First-principles data

Q: What does HSE give for interstitial O near the interface of SiO2 on the polar faces of 4H-SiC (model 3) (5.6 Å into the 4H-SiC from interface 1, the Si face, (0001), of 4H-SiC against SiO2, bonded to 1 C + 2 Si at charge +2, bonded to 4 Si at charge -2) (remark: one site in one model; a charge may be bound only by the small cell)?
A: The total spin magnetic moment (q = -1) is 1 Bohr magnetons, the closest-neighbor bond length of the O atom, to C, charge state -1 is 1.403 Å, the intrinsic atomic orbital charge, O atom, q = -1 is -0.66 e and the largest Hirshfeld-projected spin on any one atom, an Si atom, charge state -1 is 0.18 Bohr magnetons.